compound & space group & case & functional & remark & result \\
\hline
single gas-phase pair of neutral Mg and La atoms & - & different orbitals for different spins, lowest state found & scalar-relativistic LDA & unlike r2SCAN's & net number of unpaired spins (0.6 Å apart) 1; net number of unpaired spins (0.7 Å apart) 3; net number of unpaired spins (1.1 Å apart) 3; net number of unpaired spins (1.2 Å apart) 3; net number of unpaired spins (1.5 Å apart) 1; net number of unpaired spins (1.6 Å apart) 1 \\
V_O near the Si2N2O/Si(001) interface & - & 1.8 Å from interface 2 on the amorphous Si2N2O side, bonded to 2 Si atoms, E_F at the valence-band top of Si, relative to molecular O2 & HSE06 & one site in one model; not checked against measurements & formation energy (charge +2) 4.95 eV; formation energy (charge 0) 5.55 eV \\
Al(N(CH3)2)2Cp/Al3Sc(111) (Al/Sc termination) & - & - & detailed balance with unit sticking on rev-vdW-DF2 & this method missed its lab check on binding energies & log10 of the desorption rate constant in s⁻¹ (200 °C) -1.8; log10 of the desorption rate constant in s⁻¹ (300 °C) 2.0; log10 of the desorption rate constant in s⁻¹ (400 °C) 4.7 \\
reaction AlH(N(CH3)2)* → Al(N(CH3)2)* + H* on Al-terminated γ-TiAl(110) & - & - & harmonic transition-state theory on optB88-vdW//rev-vdW-DF2 & the same calculation in rev-vdW-DF2 missed its lab check on barriers; no saddle, as the path falls straight to the products & log10 of the forward rate constant in s⁻¹ (200 °C) 8.8; log10 of the forward rate constant in s⁻¹ (300 °C) 9.3; log10 of the forward rate constant in s⁻¹ (400 °C) 9.7; log10 of the backward rate constant in s⁻¹ (300 °C, per site at unit coverages) 9.6 \\
polar orthorhombic (Pca21) HfO2 & - & (101) film at -3% biaxial strain, uniform polarization reversal with the polar and spacer layers swapping roles & r²SCAN & the same calculation in r2SCAN+rVV10 missed its lab check; real films switch at far lower fields & intrinsic coercive field from the path's steepest slope (forward) 10.9 MV/cm; intrinsic coercive field from the path's steepest slope (backward) 10.9 MV/cm \\
the aqueous conversion of [Pb(NH2OH)(OH)(H2O)4]⁺ (distorted pentagonal pyramidal, singlet, ligand bound by 1 amine N, protonated at O on N) to [Pb(NH2OH)(OH)(H2O)]⁺ (trigonal pyramidal, singlet, ligand bound by 1 amine N, protonated at O on N) & - & balanced by liquid water; ligand, in any protonation state: hydroxylamine & ωB97M-V/SMD//B3LYP-D4 with no outer waters & not checked against measurements & standard Gibbs energy change at 25 °C -25.3 kJ/mol \\
single gas-phase pair of neutral F and Cd atoms & - & lowest electronic state found, relative to the separated-atom limit & scalar-relativistic PBE0 & not checked against measurements & interaction energy (1.1 Å apart) 41.11 eV; interaction energy (1.2 Å apart) 24.29 eV; interaction energy (1.3 Å apart) 13.50 eV; interaction energy (1.4 Å apart) 6.713 eV; interaction energy (1.5 Å apart) 2.531 eV; interaction energy (1.6 Å apart) 0.030 eV \\
melt-quenched amorphous InGaZnO4 (quench rate 270 K/ps) & - & O atom (bonded to 3 In and 1 Ga; 3.56 Å from the defect) at an O vacancy (charge +2; the missing O was bonded to 1 In, 1 Ga and 2 Zn; nearest metals In at 2.4 Å, Zn at 2.4 Å, Ga at 2.6 Å, Zn at 3.0 Å and Zn at 3.2 Å) & r²SCAN & such values missed their lab check; a learned potential made the glass & quadrupole coupling C_Q of ¹⁷O -2.36 MHz; field-gradient asymmetry η 0.58 \\
gaseous V(SiH3)Cl3⁺ & - & triplet, rearranged, cation of: trichloro(silyl)vanadium & ωB97X-D3(BJ) & - & Hirshfeld charge on the V atom 0.50 e; least positive Hirshfeld charge on one Cl atom -0.01 e; most positive Hirshfeld charge on one Cl atom 0.10 e; Hirshfeld spin population on the V atom 1.99; lowest Hirshfeld spin population on one Cl atom -0.02; highest Hirshfeld spin population on one Cl atom 0.02 \\
dried amorphous SiO2 surface with strained, exposed Si and a free OH density of 1.4 nm⁻² & - & Cl atom (bonded to Si of the surface) of reacted BCl3 (split into BCl2 (on O) and Cl (on Si)), at a coverage of 0.69/nm² & PBEsol ΔSCF on r2SCAN+rVV10 geometries & not checked against measurements; one small patch, and a learned potential made the glass; the surface is metastable, as it has a lower form; other products may be lower & core-level Cl 2p3/2 binding-energy shift (relative to Cl bonded to B in gaseous BCl3) -0.88 eV \\
a-InGaZnO (In:Ga:Zn = 1:1:2) & - & O atom (bonded to 1 In, 1 Ga and 1 Zn; 3.82 Å from the defect) at interstitial H (charge +1; as a hydroxyl; nearest metals Zn at 2.3 Å, Zn at 2.6 Å, Zn at 2.6 Å, In at 2.7 Å and In at 2.8 Å) & HSE06 on r2SCAN geometries & such values missed their lab check; a learned potential made the glass & quadrupole coupling C_Q of ¹⁷O 5.92 MHz \\
wurtzite AlN & P63mc & interstitial C, net spin 0 μB at charge +4 and 1 μB at charge +3 & r²SCAN & one charge is never the lowest (negative U); the same atoms are lower as another defect; an unsure charge correction; such barriers missed their lab check, and real ones can be far lower & classical capture barrier from the configuration-coordinate curves (hole capture at charge +3) 0.13 eV; Marcus capture barrier (hole capture at charge +3) 0.11 eV \\